We ran r²SCAN on Cr2NiRh6 in Fmmm and found that its T_Curie is 523 K, its mean-field critical temperature is 582 K, its paramagnetic Curie temperature θ_p is 582 K and its energy width of the spin-wave spectrum is 213 meV.

When AgTi2S4 in C2/m is calculated with r²SCAN, the T_Curie is 23 K, the mean-field critical temperature is 46 K, the paramagnetic Curie temperature θ_p is 46 K and the energy width of the spin-wave spectrum is 213 meV.